Within DFT-PBEsol, Cu3Au-type Cu3Pt is found to have a density of states within about 0.2 eV of the Fermi energy of 0.489 states/eV per atom, a Drude plasma energy ħω_p averaged over directions of 6.625 eV and a directionally averaged resistivity–mean free path product of 8.517 10⁻¹⁶ Ω m².

Within PET-OMAD-S (machine-learned potential), Pb2Sn2TeSSe2 (Pm) is found to have a V/N of 28.3 Å3/atom.

Within DFT-PBEsol, Pd3Pt3GeSi2 (P-6) is found to have a bulk modulus B0 of 214 GPa.

Ta2AgPd3 (Pm) was studied in SevenNet-0 (machine-learned potential), where its formation energy from the elements equals -0.24 eV per atom.

MnZn3Te4 (P-42m) ((110) in-plane biaxial strain of -1.6%) was studied in DFT-HSE06, where its cell length a equals 6.201 angstrom, its cell length c equals 6.107 angstrom, its ρ_calc equals 5.387 g/cm³, its ⟨dNN⟩ equals 2.656 angstrom, its d_min(Zn–first shell) equals 2.647 angstrom and its maximum distance from Zn to its first-shell neighbors equals 2.666 angstrom.

CaGaInS4 (P4/nbm) was studied in r²SCAN+rVV10, where its conduction-band effective mass equals 0.41 mₑ.

CaTiCu2Ge (I-4m2) was studied in DFT-r2SCAN, where its V/N equals 17.5 Å3/atom.

Within WC, LiIrSe2 (R-3m) (+3% biaxial (11-20) strain at constant perpendicular cell length) is found to have a strain energy of 13.09 meV per atom and an avg. in-plane stress (+ = tension) of 3.759 GPa.